According to RPBE//rev-vdW-DF2, Ru(chd)(CO)3 adsorbed on Ru(10-15) precovered with 5.9 CO per nm² (1.69 nm² cell, chd: 1,3-cyclohexadiene) (remark: the same calculation in rev-vdW-DF2 missed its lab check on clean surfaces) has an adsorption energy (negative if bound) of -0.51 eV. According to ωB97M-V//r2SCAN+rVV10, H2 adsorbed on GaN(0001), with OH on three in four of the top Ga atoms and H2O on the rest (coverage 0.95 per nm², intact) (remark: not checked against measurements; the slab has an unscreened polarization field; the surface is metastable, as it has a lower form) has an adsorption energy (negative if bound) of -0.07 eV. At the HSE06-D3//r2SCAN+rVV10 level, SiMe3(NMe2) adsorbed on fluorinated α-Al2O3(0001), with 5.1 terminal F and 5.1 bridging F per nm² (molecularly adsorbed at 0.73 per nm²) (remark: not checked against measurements; a bond of the surface opens) shows an adsorption energy (negative if bound) of -1.58 eV. According to ωB97M-V//r2SCAN+rVV10, pyridine adsorbed on Si(111), with one OH on each top Si atom (coverage 0.87 per nm², intact) (remark: not checked against measurements; an idealized termination) has an adsorption energy (negative if bound) of -0.64 eV. According to rev-vdW-DF2, HI adsorbed on Rh(111) precovered with 11.9 F per nm² (1.01 nm² cell) (remark: this method missed its lab check on clean surfaces; an adsorbed state may be short-lived) has an adsorption energy (negative if bound) of -0.56 eV and a change in adsorption energy from the clean surface (positive if weaker) of 0.20 eV. At the optB88-vdW//rev-vdW-DF2 level, Ti(C6H6)2* on Si-terminated C54-TiSi2(111) precovered with 8.8 Si*/nm² (A = 1.82 nm²) (remark: the same calculation in rev-vdW-DF2 missed its lab check on clean surfaces; the search may have missed a lower arrangement of the layer) shows an adsorption energy (negative if bound) of -2.07 eV and a change in adsorption energy from the clean surface (positive if weaker) of -0.91 eV. According to r2SCAN+rVV10//rev-vdW-DF2, SiCl4 adsorbed on the mixed nickel/silicon-terminated (111) face of NiSi already covered with 1.7 CH2CHCH2 species per square nanometer (A = 1.16 nm²) (remark: the same calculation in rev-vdW-DF2 missed its lab check on clean surfaces) has an adsorption energy (negative if bound) of -0.48 eV and a change in adsorption energy from the clean surface (positive if weaker) of -0.05 eV. At the RPBE//rev-vdW-DF2 level, MoOF4 on the (110) surface of molybdenum precovered with 10.7 oxygen atoms per nm² (A = 1.12 nm²) (remark: the same calculation in rev-vdW-DF2 missed its lab check on clean surfaces; the layer rearranges into a higher form than its reference, and a lower one may exist; an adsorbed state may be short-lived; the layer has a lower arrangement that the search missed) shows an adsorption energy (negative if bound) of 0.15 eV. At the ωB97M-V//r2SCAN+rVV10 level, hexafluorobutadiene adsorbed on aminated monoclinic HfO2(001), with 3.8 bridging NH2 and 3.8 bridging OH per nm² (molecularly adsorbed at 0.95 per nm²) (remark: not checked against measurements; the surface is metastable, as it has a lower form; at best metastable, as a reacted form is lower in r2SCAN+rVV10) shows an adsorption energy (negative if bound) of -0.64 eV. At the RPBE//rev-vdW-DF2 level, atomic Cl adsorbed on Ru/Si-terminated CsCl-type RuSi(110) precovered with 3.1 PF3 per nm² (A = 0.97 nm²) (remark: the same calculation in rev-vdW-DF2 missed its lab check on clean surfaces) shows an adsorption energy (negative if bound) of -2.29 eV and a change in adsorption energy from the clean surface (positive if weaker) of 0.23 eV. At the RPBE//rev-vdW-DF2 level, C2H4 on the (111) surface of iridium precovered with 5.8 nitrogen atoms per nm² (A = 1.03 nm²) (remark: the same calculation in rev-vdW-DF2 missed its lab check on clean surfaces) shows an adsorption energy (negative if bound) of -0.23 eV and a change in adsorption energy from the clean surface (positive if weaker) of 0.37 eV. At the RPBE//rev-vdW-DF2 level, surface-bound CH3CHO on aluminum-terminated NiAl(100) (remark: the same calculation in rev-vdW-DF2 missed its lab check) shows an adsorption energy (negative if bound) of -1.64 eV and a formation energy (against CH4(g), H2O(g) and H2(g)) of 1.07 eV.